Crystal, Symmetry, Functional, Largest long-lived d-shell local moment in the paramagnetic state [μ_B], Maximum equal-time d-shell moment [μ_B]
Cr1 H6 Rb3, Fm-3m, PBEsol+DMFT, 3.292, 3.469